[hybrid DFT (HSE06)] BaSrIn, film, in (110) orientation,, ~14 Å thick, outermost Ba replaced by La: theoretical bandgap energy = 0.00 eV